crystal, system, method, remark, largest free energy barrier at 25 °C measured from the reactants or any preceding minimum [kJ/mol], lg(k/s⁻¹) per bond from Eyring theory at 25 °C and c(etchant) = 1 mol/L
Si-N bond scission by aqueous HF in Si(NHSiH₃)(NH₂)₂-NH₂ (a model cluster for Si3N4), "3 further explicit waters, etchant at 1 mol/L, associative path", LC-ωPBE-D3(BJ)/SMD//B3LYP-D4, this method missed its lab check; ωB97M-V's Si-N barriers are far below those from measured etch rates, 21.6, 9.0